DFT results

tetragonal Hf4 Rh1 Zr1 (P4/mmm), ε_[001] = +1%, uniaxial | LDA | optical reflectivity at a wavelength of 589 nm: 55.37 % | index of refraction at 589 nm: 3.308 | extinction coefficient at 589 nm: 3.330 | index of refraction at 193 nm: 1.194 | extinction coefficient at 193 nm: 2.276
CuPt-ordered In0.5Ga0.5As (R3m) | PBEsol | optical reflectivity at a wavelength of 589 nm: 41.13 % | index of refraction at 589 nm: 3.809 | extinction coefficient at 589 nm: 1.660 | index of refraction at 193 nm: 0.995 | extinction coefficient at 193 nm: 2.399
orthorhombic Hg2 S1 Se2 Te1 Zn2 (Amm2), in the Zn2Cd2SSe2Te lattice | PBEsol | optical reflectivity at a wavelength of 589 nm: 33.87 % | index of refraction at 589 nm: 3.497 | extinction coefficient at 589 nm: 0.964 | index of refraction at 193 nm: 2.053 | extinction coefficient at 193 nm: 2.147
trigonal C3 Hf5 Si1 Ta1 (P3m1) | r2SCAN | optical reflectivity at a wavelength of 589 nm: 51.61 % | index of refraction at 589 nm: 3.393 | index of refraction at 193 nm: 1.631
monoclinic Pd1 Te5 (C2/m) | PBEsol (remark: doubtful: it relaxed to a cell whose proportions differ from the given one's by over 8%) | optical reflectivity at a wavelength of 589 nm: 80.31 % | index of refraction at 589 nm: 1.806 | extinction coefficient at 589 nm: 5.368 | index of refraction at 193 nm: 1.716 | extinction coefficient at 193 nm: 1.621
orthorhombic Pb3 Se3 Sn1 Te1 (Amm2), biaxially strained by -3% in the (001) plane | PBEsol | optical reflectivity at a wavelength of 589 nm: 65.13 % | index of refraction at 589 nm: 5.506 | extinction coefficient at 589 nm: 4.564 | index of refraction at 193 nm: 1.316 | extinction coefficient at 193 nm: 1.572
tetragonal Au2 Ce1 Ga2 (I4/mmm) | PBEsol | optical reflectivity at a wavelength of 589 nm: 59.43 % | index of refraction at 589 nm: 1.700 | extinction coefficient at 589 nm: 3.077 | index of refraction at 193 nm: 1.096 | extinction coefficient at 193 nm: 2.120
orthorhombic Au2 Cu1 (Cmmm) | r2SCAN | optical reflectivity at a wavelength of 589 nm: 67.44 % | index of refraction at 589 nm: 1.185 | extinction coefficient at 589 nm: 3.128 | index of refraction at 193 nm: 1.408 | extinction coefficient at 193 nm: 1.494
2H-WTe2, ε_[11-20] = +0.75%, uniaxial | r²SCAN+rVV10 | optical reflectivity at a wavelength of 589 nm: 42.55 % | index of refraction at 589 nm: 4.449 | extinction coefficient at 589 nm: 1.133 | index of refraction at 193 nm: 1.408 | extinction coefficient at 193 nm: 2.091
WV2C (Cmcm) | MS-B86bl | optical reflectivity at a wavelength of 589 nm: 58.35 % | index of refraction at 589 nm: 3.791 | extinction coefficient at 589 nm: 3.668 | index of refraction at 193 nm: 1.770 | extinction coefficient at 193 nm: 2.530
tetragonal Au4 Cu2 Y1 (I4/mmm) | PBEsol | optical reflectivity at a wavelength of 589 nm: 64.84 % | index of refraction at 589 nm: 1.948 | extinction coefficient at 589 nm: 3.671 | index of refraction at 193 nm: 1.032 | extinction coefficient at 193 nm: 1.839
1T-PdSe2 (P-3m1), -1% uniaxial strain along [1-100] | r2SCAN | optical reflectivity at a wavelength of 589 nm: 63.67 % | index of refraction at 589 nm: 3.284 | extinction coefficient at 589 nm: 4.219 | index of refraction at 193 nm: 1.424 | extinction coefficient at 193 nm: 0.673
orthorhombic Cs2 Cu2 Sn1 Te4 (C222) | B1WC | optical reflectivity at a wavelength of 589 nm: 23.23 % | index of refraction at 589 nm: 2.737 | index of refraction at 193 nm: 2.030 | extinction coefficient at 193 nm: 1.858
TiP-type HfAs (P63/mmc), +3% biaxial strain in the (0001) plane | mBEEF | optical reflectivity at a wavelength of 589 nm: 47.41 % | index of refraction at 589 nm: 2.801 | extinction coefficient at 589 nm: 2.618 | index of refraction at 193 nm: 1.851 | extinction coefficient at 193 nm: 2.413
tetragonal ordered Ge0.5Sn0.5Te (P4/mmm) | WC | optical reflectivity at a wavelength of 589 nm: 75.31 % | index of refraction at 589 nm: 3.395 | extinction coefficient at 589 nm: 5.974 | index of refraction at 193 nm: 1.481 | extinction coefficient at 193 nm: 2.106
CuGeOS (P4/nmm) | rev-vdW-DF2 | optical reflectivity at a wavelength of 589 nm: 8.417 % | index of refraction at 589 nm: 1.579 | extinction coefficient at 589 nm: 0.495 | index of refraction at 193 nm: 1.777 | extinction coefficient at 193 nm: 1.004
orthorhombic Br3 Cl4 Cs4 I1 Pb2 (Amm2) | MGGAC | optical reflectivity at a wavelength of 589 nm: 8.726 % | index of refraction at 589 nm: 1.839 | extinction coefficient at 589 nm: 0.000 | index of refraction at 193 nm: 1.688
monoclinic C6 Hf1 Nb1 Si4 (Cm) | PBEsol | optical reflectivity at a wavelength of 589 nm: 33.68 % | index of refraction at 589 nm: 3.676 | extinction coefficient at 589 nm: 0.554 | index of refraction at 193 nm: 2.217 | extinction coefficient at 193 nm: 1.663
hexagonal Cr1 Hf6 Sn2 (P-62m), biaxially strained by +1.2% in the (10-10) plane | PBEsol | optical reflectivity at a wavelength of 589 nm: 51.50 % | index of refraction at 589 nm: 3.456 | extinction coefficient at 589 nm: 2.940 | index of refraction at 193 nm: 1.776 | extinction coefficient at 193 nm: 2.252
cubic Ag4 Ba1 Y1 (F-43m), in the BaYPt4 lattice | r2SCAN | optical reflectivity at a wavelength of 589 nm: 69.37 % | index of refraction at 589 nm: 1.829 | extinction coefficient at 589 nm: 3.986 | index of refraction at 193 nm: 1.319 | extinction coefficient at 193 nm: 1.899
Cd5S4Se (I4/m), +2% uniaxial strain along [001] | LDA | optical reflectivity at a wavelength of 589 nm: 32.66 % | index of refraction at 589 nm: 3.654 | extinction coefficient at 589 nm: 0.213 | index of refraction at 193 nm: 1.458 | extinction coefficient at 193 nm: 2.025
YNi2O6 (P-31m) | r2SCAN | optical reflectivity at a wavelength of 589 nm: 33.87 % | index of refraction at 589 nm: 3.414 | extinction coefficient at 589 nm: 1.080 | index of refraction at 193 nm: 1.263 | extinction coefficient at 193 nm: 0.880
TaP (I41md), -1.5% biaxial strain in the (100) plane | r2SCAN | optical reflectivity at a wavelength of 589 nm: 47.55 % | index of refraction at 589 nm: 4.155 | index of refraction at 193 nm: 2.650 | extinction coefficient at 193 nm: 2.493
K2Au2SnTe4 (C222) | r2SCAN | optical reflectivity at a wavelength of 589 nm: 32.95 % | index of refraction at 589 nm: 3.457 | extinction coefficient at 589 nm: 0.870 | index of refraction at 193 nm: 1.704 | extinction coefficient at 193 nm: 1.881
RuCo8 (I4/mmm) | PBEsol | optical reflectivity at a wavelength of 589 nm: 68.10 % | index of refraction at 589 nm: 3.036 | index of refraction at 193 nm: 1.108
cubic Cs2 F6 Hg1 (Fm-3m) | r2SCAN | optical reflectivity at a wavelength of 589 nm: 8.980 % | index of refraction at 589 nm: 1.636 | extinction coefficient at 589 nm: 0.491 | index of refraction at 193 nm: 1.534 | extinction coefficient at 193 nm: 0.001
hexagonal Ag6 Ga1 Zn1 (P-6m2), at 6 gigapascals | r2SCAN | optical reflectivity at a wavelength of 589 nm: 82.77 % | index of refraction at 589 nm: 0.906 | extinction coefficient at 589 nm: 4.170 | index of refraction at 193 nm: 1.084 | extinction coefficient at 193 nm: 1.477
tetragonal Ca1 Nb2 O8 Sn1 (I-4m2) | HSE06 | optical reflectivity at a wavelength of 589 nm: 11.03 % | index of refraction at 589 nm: 1.995 | extinction coefficient at 589 nm: 0.000 | index of refraction at 193 nm: 2.525 | extinction coefficient at 193 nm: 0.381
TaSi2 (Pnma) | PBEsol | optical reflectivity at a wavelength of 589 nm: 40.27 % | index of refraction at 589 nm: 3.900 | extinction coefficient at 589 nm: 1.451 | index of refraction at 193 nm: 1.906 | extinction coefficient at 193 nm: 3.551; vs experiment: TaSi2 (P6222): refractive index 3.607
monoclinic Cr1 Fe1 Ir2 (P2/m) | OFR2 (remark: doubtful) | optical reflectivity at a wavelength of 589 nm: 67.77 % | index of refraction at 589 nm: 5.084 | extinction coefficient at 589 nm: 5.106 | index of refraction at 193 nm: 0.921 | extinction coefficient at 193 nm: 2.471
tetragonal Cu2 Ge1 P2 (I-42d) | r2SCAN | optical reflectivity at a wavelength of 589 nm: 47.30 % | index of refraction at 589 nm: 5.074 | extinction coefficient at 589 nm: 1.273 | index of refraction at 193 nm: 1.639 | extinction coefficient at 193 nm: 2.397
tetragonal O6 Sr1 Ta2 (P4/mmm) | HSE06+BSE | optical reflectivity at a wavelength of 589 nm: 15.66 % | index of refraction at 589 nm: 2.310